{"compound": "americium oxybromide (AmOBr)", "system": "two-dimensional crystal, strained +1.5% along both in-plane axes", "method": "TM", "remark": "doubtful", "calculated bandgap [eV]": 0.00}
{"compound": "C4H11NO2S", "space_group": "Pmn21", "system": "shear strain of +3.38% between the [100] and [001] directions", "method": "GW (G0W0 from HSE06)", "calculated bandgap [eV]": 9.37}
{"compound": "Cd3ZnSSe3", "space_group": "P3m1", "system": "+1.5% uniaxial strain along [1-100]", "method": "DFT-LDA", "calculated bandgap [eV]": 0.28}
{"compound": "W3Nb", "space_group": "Cmcm", "method": "MS-B86bl", "calculated bandgap [eV]": 0.00}
{"compound": "Mn3Fe3Pt2Ni2", "space_group": "P4mm", "method": "HSE03", "calculated bandgap [eV]": 0.00}
{"compound": "Ba2In3GaO8", "space_group": "P3", "method": "r²SCAN", "calculated bandgap [eV]": 2.13}
{"compound": "NbCoCu4", "space_group": "F-43m", "system": "using the NbIrCu4 cell parameters", "method": "r2SCAN+rVV10", "calculated bandgap [eV]": 0.00}
{"compound": "Ba2SBr2", "space_group": "R-3m", "system": "using the Pb2SBr2 cell parameters", "method": "DD-RSH-CAM", "calculated bandgap [eV]": 4.72}
{"compound": "MnCoSn", "space_group": "I4mm", "method": "HISS", "calculated bandgap [eV]": 0.00}
{"compound": "MgCoAu2B", "space_group": "P4/mmm", "system": "on the lattice of MgCoCu2B", "method": "GGA-PBEsol", "calculated bandgap [eV]": 0.00}
{"compound": "tribarium silicate (Ba3SiO5)", "space_group": "I4/mcm", "method": "rev-vdW-DF2", "calculated bandgap [eV]": 3.57}
{"compound": "Cr3Ir", "space_group": "Pm-3n", "system": "+3% (001) biaxial strain, out-of-plane dimension fixed", "expt.": "unstrained Cr3Ir (Pm-3n): band gap = 0 eV (a metal, no gap)", "method": "r2SCAN+rVV10", "calculated bandgap [eV]": 0.00}